First-principles data

tantalum(IV) carbide (Fm-3m), Be_i by r2SCAN (remark: not checked against measurements) -> solution energy (against bulk Be) 3.64 eV
Ti5Si3 (P63/mcm), Cd on Si's site, rich limits set by the pure elements or spontaneous vacancies, ignoring other compounds by RPBE on r2SCAN geometries (remark: not checked against measurements) -> solution energy (Ti-rich, Cd from bulk Cd) 0.95 eV, solution energy (Si-rich, Cd from bulk Cd) 2.95 eV
NbN (P-6m2), interstitial Be by optB86b-vdW on r2SCAN geometries (remark: not checked against measurements) -> solution energy (against bulk Be) 2.12 eV
InGaZnO4 in non-crystalline form, one Ne atom, site of lowest insertion energy in one supercell, nearest atom of the unperturbed glass 2.15 Å from its center, tightest contact Ne–O 2.40 Å by rev-vdW-DF2 on r2SCAN+rVV10 geometries (remark: not checked against measurements; a learned potential made the glass) -> solution energy (from the free gas, negative if bound) 0.84 eV
IrSi (Pnma), Rh on Si's site by RPBE on r2SCAN geometries (remark: not checked against measurements) -> solution energy (against bulk Rh and bulk Si) 2.96 eV
molybdenum monocarbide (P-6m2), Ag_Mo by r2SCAN (remark: not checked against measurements) -> solution energy (against bulk Ag and bulk Mo) 5.25 eV
niobium disilicide (P6_222), Ta_Si by RPBE on r2SCAN geometries (remark: not checked against measurements) -> solution energy (against bulk Ta and bulk Si) 1.93 eV
copper (Fm-3m), Y_Cu by optB86b-vdW on r2SCAN geometries (remark: not checked against measurements) -> solution energy (against bulk Y) 0.57 eV